Simulation summary

- amorphous SiO2 with 4.1 OH per nm², (cyclopentadienyl)tris(dimethylamido)hafnium adsorbed on a full inhibitor layer of methanesulfonic acid (bound by MeSO3H + OH* → CH3SO3* + H2O; 3.4 per nm²), 1.45 nm² cell, gas at 10 Pa: transition-state theory on r2SCAN+rVV10 (remark: not checked against measurements; one patch of a glass that a learned potential made; the slab has a lower form; with estimated vibrations) log10 of the equilibrium fractional coverage by the intact molecule at 250 °C, ignoring reactions -9.0
- bare TiN(100) surface, TiCl4 adsorbed on a full inhibitor layer of acetic acid (bound by AcOH → C2H3O2* + ½ H2; 5.6 per nm²), surface cell area 1.78 nm², p = 10 Pa: transition-state theory on optB88-vdW//r2SCAN+rVV10 (remark: not checked against measurements; the adsorbed precursor is ionized, so this holds only at about one per cell; with estimated vibrations) log10 of the equilibrium fractional coverage by the intact molecule at 250 °C, ignoring reactions -5.8
- bare (110) face of tungsten, H2O adsorbed on a full inhibitor layer of (dimethylamino)trimethylsilane (bound by SiMe3(NMe2) → SiC5H14N* + ½ H2; 2.0 per nm²), surface cell area 1.48 nm², p = 10 Pa: transition-state theory on rev-vdW-DF2//r2SCAN+rVV10 (remark: r2SCAN+rVV10 missed its lab check on layers' densities and losses) log10 of the equilibrium fractional coverage by the intact molecule at 250 °C, ignoring reactions -9.6
- bare (0001) face of ruthenium, butanethiol adsorbed, surface cell area 1.01 nm², p = 10 Pa: transition-state theory on optB88-vdW//r2SCAN+rVV10 (remark: not checked against measurements) log10 of the equilibrium fractional coverage by the intact molecule at 250 °C, ignoring reactions 0.0
- amorphous Si3N4 with 4.3 NH2 and 4.3 NH per nm², (1-ethyl-1,4-cyclohexadiene)(ethylbenzene)ruthenium adsorbed on a full inhibitor layer of acetylacetone (enol) (bound by Hacac + NH2* → C5H7O2* + NH3; 3.4 per nm²), less one molecule per cell,, 1.16 nm² cell, gas at 10 Pa: transition-state theory on optB88-vdW//r2SCAN+rVV10 (remark: not checked against measurements; one patch of a glass that a learned potential made; the slab has a lower form; with estimated vibrations) log10 of the equilibrium fractional coverage by the intact molecule at 250 °C, ignoring reactions -5.2
- bare (111) face of copper, HfCl4 adsorbed on a full inhibitor layer of HCOOH (bound by HCOOH → CHO2* + ½ H2; 6.7 per nm²), less one molecule per cell,, surface cell area 1.48 nm², p = 10 Pa: transition-state theory on rev-vdW-DF2//r2SCAN+rVV10 (remark: not checked against measurements; with estimated vibrations) log10 of the equilibrium fractional coverage by the intact molecule at 250 °C, ignoring reactions 0.0
- a-Al2O3 (7.2 OH/nm²), (cyclopentadienyl)trimethoxohafnium adsorbed, surface cell area 1.11 nm², p = 10 Pa: transition-state theory on r2SCAN+rVV10 (remark: not checked against measurements; one patch of a glass that a learned potential made; the slab has a lower form) log10 of the equilibrium fractional coverage by the intact molecule at 250 °C, ignoring reactions -0.5
- a-HfO2 (6.7 OH/nm²), methoxo(methyl)bis(methylcyclopentadienyl)hafnium adsorbed on a full inhibitor layer of butylphosphonic acid (bound by BuPO3H2 + OH* → PC4H10O3* + H2O; 3.3 per nm²), surface cell area 1.19 nm², p = 10 Pa: transition-state theory on optB88-vdW//r2SCAN+rVV10 (remark: not checked against measurements; one patch of a glass that a learned potential made; with estimated vibrations) log10 of the equilibrium fractional coverage by the intact molecule at 250 °C, ignoring reactions -4.4
- amorphous Ta2O5 at a coverage of 4.7 OH/nm² after conversion of one O-H* site to O-Ru(EtCp)* by Ru(EtCp)₂ with release of EtCpH, H2 adsorbed, surface cell area 1.27 nm², p = 10 Pa: transition-state theory on optB88-vdW//r2SCAN+rVV10 (remark: not checked against measurements; one patch of a glass that a learned potential made; the adsorbed molecule has a nearly broken bond; the slab has a lower form) log10 of the equilibrium fractional coverage by the intact molecule at 250 °C, ignoring reactions -7.4